Calculations on KTlMo2O8 (P-3m1) with r²SCAN yield a density of states effective mass for electrons of 15 m_e, a 300 K effective density of conduction-band states NC of 1.5e+21 cm⁻³, an energy distance from the lowest conduction band to the next of 1.14 eV, a hole mass of 4.6 m_e, a m*_DOS,h of 13 m_e and a VB effective density of states at 300 K of 1.1e+21 cm⁻³.